formula; case; theory; result
the intermediate in the aqueous cleavage of the Si-N bond of SiF3-NHSiH3 (a cluster model of silicon nitride) by OH⁻; "1 further explicit water, etchant at 1 mol/L, associative path; at this point: adduct"; ωB97M-V/SMD//B3LYP-D4; "WBI of the Si–N bond to the leaving group 0.75; central Si atomic charge (IAO) 1.96 e; IAO-derived partial atomic charge on the N being displaced -1.20 e; Wiberg bond index (WBI) for the new Si-O bond 0.67"
first transition state in the aqueous cleavage of the Si-N bond of SiF2-NH in the ring SiF2NH(SiH2NH) (a cluster model of silicon nitride) by F⁻; "3 further explicit waters, etchant at 1 mol/L, associative path; at this point: Si-F forms"; ωB97M-V/SMD//B3LYP-D4; "WBI of the Si–N bond to the leaving group 0.79; central Si atomic charge (IAO) 1.93 e; IAO-derived partial atomic charge on the N being displaced -1.22 e; Si-F Wiberg bond order (forming bond) 0.05"
the third transition state in the aqueous cleavage of the Si-N bond of Si(CH3)(NH2)2-NHSiH3 (a cluster model of SiCN) by H2F3⁻; "3 further explicit waters, etchant at 1 mol/L, associative path; at this point: Si-F forms"; ωB97M-V/SMD//B3LYP-D4; "WBI of the Si–N bond to the leaving group 0.70; central Si atomic charge (IAO) 1.71 e; IAO-derived partial atomic charge on the N being displaced -1.18 e; Si-F Wiberg bond order (forming bond) 0.12"
fourth intermediate in the aqueous cleavage of the Si-N bond of Si(NH2)(OH)2-N(SiH3)2 (a cluster model of silicon nitride) by two HF; "3 further explicit waters, etchant at 1 mol/L, its parts already together, associative path; at this point: adduct"; ωB97M-V/SMD//B3LYP-D4; "WBI of the Si–N bond to the leaving group 0.42; central Si atomic charge (IAO) 1.86 e; IAO-derived partial atomic charge on the N being displaced -1.09 e"